DFT results

Compound  Symmetry  Case  Functional  Seebeck coefficient at 600 K (doping 1e+18 per cm³) [μV/K]  Seebeck coefficient at 600 K (doping 1e+19 per cm³) [μV/K]  Seebeck coefficient at 600 K (doping 1e+20 per cm³) [μV/K]  Seebeck coefficient at 600 K (doping 1e+21 per cm³) [μV/K]
BaYCuTe3  Cmcm  holes  HSE06 + spin-orbit coupling  492  301  148  40